Within r2SCAN, AgIn(SeO4)2 in C2/m, monoclinic is found to have a shear modulus of 20 GPa and an E-modulus of 52 GPa.
Within r2SCAN+rVV10, NaFeAlH6 in P312, trigonal is found to have a ΔHf of -0.21 eV atom⁻¹.
Tl2Hg3Se4 in C2/c, monoclinic was studied in r2SCAN+rVV10, where its ΔHf equals -0.33 eV atom⁻¹.
Within Boltzmann equation in r2SCAN+U, Fe5(PO4)4 in P-1, triclinic (remark: without scattering by spins) is found to have a r2SCAN+U Boltzmann-transport phonon thermal conductivity anisotropy factor (highest/lowest direction) at room temperature of 1.66, a r2SCAN+U BTE phonon thermal conductivity κph in the direction of poorest heat conduction at room temperature of 1.73 W/mK and an average lattice thermal conductivity at room temperature (r2SCAN+U) of 2.18 W/mK.